Cu<sub>3</sub>LaSi (P4mm) by GGA-PBEsol (remark: without LO-TO splitting) -> highest phonon wavenumber at q = 0 (without LO–TO splitting) 328 cm^-1
AgGe<sub>2</sub>Zr (P4/nmm) by GGA-PBEsol (remark: without LO-TO splitting) -> highest phonon wavenumber at q = 0 (without LO–TO splitting) 227 cm^-1
LiNaO<sub>4</sub>Te (I-4) by PBEsol+D3 (remark: doubtful: it relaxed to a cell whose proportions differ from the given one's by over 8%; without LO-TO splitting) -> highest phonon wavenumber at q = 0 (without LO–TO splitting) 785 cm^-1
CdMnP (P4/nmm) by MACE-MPA-0 (machine-learned potential) (remark: doubtful: it relaxed to a cell whose proportions differ from the given one's by over 8%; without LO-TO splitting) -> highest phonon wavenumber at q = 0 (without LO–TO splitting) 335 cm^-1
VPtTe4 (P-3m1) by rVV10 (remark: without LO-TO splitting) -> highest phonon wavenumber at q = 0 (without LO–TO splitting) 210 cm^-1
InLaSnY (F-43m) by GGA-PBEsol (remark: without LO-TO splitting) -> highest phonon wavenumber at q = 0 (without LO–TO splitting) 123 cm^-1
AgGdO (P4/nmm) by SOGGA (remark: without LO-TO splitting) -> highest phonon wavenumber at q = 0 (without LO–TO splitting) 521 cm^-1
Mo<sub>9</sub>NbW<sub>2</sub> (Immm), biaxial ε<sub>∥</sub> = -0.75%, (010) plane by r²SCAN (remark: without LO-TO splitting) -> highest phonon wavenumber at q = 0 (without LO–TO splitting) 274 cm^-1
calcium triphosphide (C2/m), keeping the BaP<sub>3</sub> lattice by HSE06 (remark: without LO-TO splitting) -> highest phonon wavenumber at q = 0 (without LO–TO splitting) 437 cm^-1
HfZrB2 (Amm2) by GGA-PBEsol (remark: without LO-TO splitting) -> highest phonon wavenumber at q = 0 (without LO–TO splitting) 637 cm^-1
CsPSn (R3m) by MACE-MPA-0 (machine-learned potential) (remark: without LO-TO splitting) -> highest phonon wavenumber at q = 0 (without LO–TO splitting) 260 cm^-1
BiLaO<sub>2</sub>Te (I4mm) by GGA-PBEsol (remark: without LO-TO splitting) -> highest phonon wavenumber at q = 0 (without LO–TO splitting) 410 cm^-1
Mg5ZnS2Te4 (P3m1) by GGA-PBEsol (remark: without LO-TO splitting) -> highest phonon wavenumber at q = 0 (without LO–TO splitting) 367 cm^-1
NbPt (Amm2) by GGA-PBEsol (remark: without LO-TO splitting) -> highest phonon wavenumber at q = 0 (without LO–TO splitting) 223 cm^-1
Pt<sub>3</sub>Se<sub>8</sub> (R-3) by vdW-DF2 (remark: without LO-TO splitting) -> highest phonon wavenumber at q = 0 (without LO–TO splitting) 179 cm^-1
Ba2SbZnN (P4/mmm) by SevenNet-l3i5 (machine-learned potential) (remark: without LO-TO splitting) -> highest phonon wavenumber at q = 0 (without LO–TO splitting) 300 cm^-1